Simulation summary

Within the Bethe-Salpeter equation (on r2SCAN's bands), tetragonal MgB₂O₄ (space group I4̄) (gap: G0W0) is found to have a BSE binding energy of the lowest singlet exciton of 0.720 eV, a splitting between the lowest singlet and the lowest bright exciton of 0.000 meV, an energy difference ΔE between the first non-dark singlet state and the lowest singlet state of 0.000 meV, a total oscillator strength of the first bright excitonic transition of 3.07 per nm³, a lowest bright exciton oscillator strength for optimally polarised light of 9.2 per nm³ and an exciton singlet–triplet splitting of 116.3 meV. tetragonal BiTlF₄ (space group P4/mmm) was studied in the Bethe-Salpeter equation (on r2SCAN's bands), where its BSE binding energy of the lowest singlet exciton equals 0.852 eV, its splitting between the lowest singlet and the lowest bright exciton equals 0.000 meV, its total oscillator strength of the first bright excitonic transition equals 4.36 per nm³, its lowest bright exciton oscillator strength for optimally polarised light equals 6.5 per nm³ and its exciton singlet–triplet splitting equals 680.8 meV.